With HSE06 on r²SCAN geometries, we obtain for the N primary knock-on atom (PKA) in silicon nitride (β-Si3N4-type cell of 182 atoms at 0 K, single simulation with 17.2 eV transferred to an atom on a triad axis and bound to 3 Si atoms, momentum transfer ∥ [0.03 -0.27 0.24 1], 41° from the direction toward a bonded atom, along a line at a perpendicular distance of 0.9 Å from the N atom 2.7 Å in front) (remark: not checked against measurements) a trajectory's peak potential energy above that of the defect-free crystal of 14.78 eV.